## 4H-silicon carbide, substitutional Ca on the C site, 4H, hexagonal C site, q=+3, 1 unpaired e⁻, Ca displaced from the lattice site
HSE06 (partly with r2SCAN force constants) + T-matrix results
remark: not checked against measurements; the defect's scattering is probably a little low; a charged defect's resonance can depend on the cell's size; leaves out scattering by the defect's spin or reorientation; rough, as its electronic state depends on the k-points
lowest resonant phonon-scattering frequency (sharp or broad, from the scattering phase shifts): 2.8 THz